Computed values

When a surface Ti atom (bonded to 5 O, and to O of the adsorbate; 1.5 Å below the adsorbate-free surface's top heavy atom) beside the adsorbed product of the step O-Ti(OEt)3* + H2O → O-Ti(OH)(OEt)2* + EtOH (earlier: Ti(OEt)4 monomer binds at O-H and loses OEt as EtOH) on TiO₂(001) (anatase, hydroxylated, terminal OH at 4.7 nm⁻²) (surface concentration Γ = 0.78 nm⁻²) is calculated with PBEsol ΔSCF on r2SCAN+rVV10 geometries (remark: its lab check passed, but had no case like this; the real surface's full reconstruction is left out; the product may have lower forms; less sure for a transition metal in a compound), the Ti 2p3/2 core-level shift with respect to the substrate line is -0.13 eV.